Simulation summary

CaHgO2 (R-3m) by DD-RSH-CAM with spin-orbit coupling → theoretical excess of the smallest direct bandgap over the fundamental bandgap at the DD-RSH-CAM level 0.43 eV